r2SCAN meta-GGA run on Mn5Au in Cmmm, orthorhombic finished: formation energy per atom = -0.1 eV atom⁻¹
AM05 run on K2Li2HfS4 in C2/m, monoclinic (remark: doubtful: it includes the strain energy of another functional's geometry) finished: formation energy per atom = -1.4 eV atom⁻¹
HSE06 hybrid DFT run on ordered Mg0.5Zn0.5HfPt2 in R-3m, rhombohedral (remark: doubtful: it includes the strain energy of another functional's geometry) finished: formation energy per atom = -1.1 eV atom⁻¹
r²SCAN-L run on BaGa2B2O7 in Cmcm (remark: doubtful: it includes the strain energy of another functional's geometry) finished: formation energy per atom = -2.5 eV atom⁻¹
r²SCAN+D4 run on ordered Cd0.5Zn0.5O in I4_1/amd, tetragonal (remark: doubtful: it includes the strain energy of another functional's geometry) finished: formation energy per atom = -1.4 eV atom⁻¹
MS2 run on SrRu2Ge2 in I4/mmm, tetragonal finished: formation energy per atom = -0.5 eV atom⁻¹
DFT (PBEsol) run on Hf3NbC2N2 in R-3m, rhombohedral finished: formation energy per atom = -1.4 eV atom⁻¹
r2SCAN meta-GGA run on BaCa2Sc4O9 in R-3m finished: formation energy per atom = -3.5 eV atom⁻¹
PET-MAD-S 1.6 (machine-learned potential) run on In2AlP2As in Cm, monoclinic finished: formation energy per atom = -0.5 eV atom⁻¹
BEEF-vdW run on Ta2W3Pb in Cmmm, orthorhombic finished: formation energy per atom = 0.4 eV atom⁻¹
DFT (PBEsol) run on Zr2TiBi in Cmcm, orthorhombic finished: formation energy per atom = -0.2 eV atom⁻¹
HSE06 hybrid DFT run on AuAg2Sn4 in C2/m, monoclinic (remark: doubtful: it includes the strain energy of another functional's geometry) finished: formation energy per atom = 0.0 eV atom⁻¹
DFT (PBEsol) run on Pb3Sn2Se5 in I4/mmm finished: formation energy per atom = -0.5 eV atom⁻¹
r2SCAN meta-GGA run on La2Hf2O5Se2 in I4/mmm finished: formation energy per atom = -3.4 eV atom⁻¹
SCAN+rVV10 run on Ir4HgTl3 in P4/mmm finished: formation energy per atom = 0.8 eV atom⁻¹
MACE-MPA-0 (machine-learned potential) run on Ti5C4O in R-3m, rhombohedral finished: formation energy per atom = -1.3 eV atom⁻¹
DFT (PBEsol) run on Pb2TaO4 in I4/mmm, tetragonal finished: formation energy per atom = -1.8 eV atom⁻¹
DFT (PBEsol) run on Ba4Co in Pm-3m, cubic finished: formation energy per atom = 0.2 eV atom⁻¹
PBEsol+D3 run on Ag2CdSnSe3Te in Cm, monoclinic (remark: doubtful: it includes the strain energy of another functional's geometry) finished: formation energy per atom = -0.2 eV atom⁻¹
DFT (PBEsol) run on BaSrPb4O6 in Amm2 finished: formation energy per atom = -1.7 eV atom⁻¹
MACE-MPA-0 (machine-learned potential) run on LaCeCu2Si2 in P-6m2, hexagonal finished: formation energy per atom = -0.6 eV atom⁻¹
MACE-MPA-0 (machine-learned potential) run on InBi2Te4 in Pbam, orthorhombic (remark: doubtful: it relaxed to a cell whose proportions differ from the given one's by over 8%) finished: formation energy per atom = -0.2 eV atom⁻¹
RPA@r²SCAN run on TiVSi in P4/nmm finished: formation energy per atom = -0.6 eV atom⁻¹
rev-vdW-DF2 run on ordered LiMg0.5Hg0.5N in R3m, rhombohedral (remark: doubtful: it includes the strain energy of another functional's geometry) finished: formation energy per atom = -0.2 eV atom⁻¹